Simulation summary

## oxygen vacancy with incorporated hydrogen near the interface between amorphous HfO2 and the amorphous In2O3 beneath it, 0.0 Å into the a-HfO2 from interface 1
DFT-r2SCAN results
remark: one site in one model; one charge is only metastable; the glass itself may hold the carrier; the passivant doesn't stay bonded at the defect; includes a wider rearrangement of the stack; its depth differs with its charge; the same calculation in HSE06 missed its lab check
(+3/+1) charge transition level above the VBM of amorphous In2O3: 2.06 eV